Simulation summary

With r2SCAN+rVV10, we obtain for Pt(MeCp)Me3 adsorbed on bare θ-TaN(0001), ending in Ta (not dissociated, surface concentration 1.12E14 cm-2) (remark: partly dissociated, with a bond stretched by over 18%; the surface is metastable, as it has a lower form; at best metastable, as a reacted form is lower in r2SCAN+rVV10) a minimum C-Ta distance between adsorbate C and surface Ta of 2.10 Å, a minimum H-Ta distance between adsorbate H and surface Ta of 2.04 Å, a maximum change in Pt–C bond length upon adsorption of 1.293 Å, a largest change in C-C bond length on adsorption of 0.130 Å and a maximum change in C–H bond length upon adsorption of 0.072 Å.